{"formula": "Ti4MnGaAl2", "sg": "Pmmm", "case": "(101) surface", "xc": "r2SCAN meta-GGA", "workfunction [eV]": 4.11}